DFT results

We ran r²SCAN on Ir$_{2}$Rh(001) surface (space group I4$_{1}$/amd, No. 141) (22.9 Å thin film) and found that its DOS within ~0.2 eV of E$_{F}$ is 1.076 states/eV per atom.